Calculated properties

| formula | system | method | remark | result |
|---|---|---|---|---|
| Si substituting for Al at the coincidence interface of NiAl(110) with bcc Ta(110) | one solute atom per 0.70 nm², matched at 2:3 surface cells, rotated by 0°, Ta strained by 0.1% and 0.1% | DFT (PBEsol) | not checked against measurements; an idealized interface, with no sites tried inside the Ta | segregation energy from a substitutional site in bulk NiAl (negative if bound) (most stable site) -0.30 eV |
| Σ5 (310)[001] symmetric tilt coincidence-site-lattice boundary in CsCl-type NiAl with Mg occupying the Al site | substituting for Al 1.9 Å from the boundary plane, one solute atom per 0.78 nm² | DFT (r2SCAN) | not checked against measurements | segregation energy from a substitutional site in bulk NiAl (negative if bound) -0.22 eV |
| P substituting for Al at the coincidence interface of NiAl(110) with Ta-terminated WC-type TaN(0001) | one solute atom per 1.51 nm², matched at 13:20 surface cells, rotated by 16.1°, TaN strained by 1.5% and -0.6% | RPBE | not checked against measurements; an idealized interface, with no sites tried inside the TaN | segregation energy from a substitutional site in bulk NiAl (negative if bound) (most stable site) -1.52 eV |
| Al on the Ni site at the coincidence interface between NiAl(110) and Si-terminated 3C-SiC(111) | substituting on the most compressed Ni site, one antisite atom per 1.16 nm², matched at 10:14 surface cells, rotated by 10.9°, SiC strained by 1.4% and -0.6% | DFT (r2SCAN) | not checked against measurements; an idealized interface, with no sites tried inside the SiC | segregation energy from a substitutional site in bulk NiAl (negative if bound) 0.09 eV |
| Cl substituting for Al at the coincidence interface of NiAl(110) with Ru(0001) | substituting on the most open Al site, one solute atom per 0.93 nm², matched at 8:15 surface cells, rotated by 30°, Ru strained by -0.2% and -2.2% | DFT (r2SCAN) | not checked against measurements; an idealized interface, with no sites tried inside the Ru | segregation energy from a substitutional site in bulk NiAl (negative if bound) -0.76 eV |
| Ti on the Ni site at the coincidence interface between NiAl(110) and O-terminated α-quartz SiO₂(0001) | substituting on the most open Ni site, one solute atom per 1.74 nm², matched at 15:8 surface cells, rotated by 30°, SiO2 strained by 2.9% and 0.8% | DFT (r2SCAN) | not checked against measurements; an idealized interface, with no sites tried inside the SiO2; the partner has distorted | segregation energy from a substitutional site in bulk NiAl (negative if bound) -0.99 eV |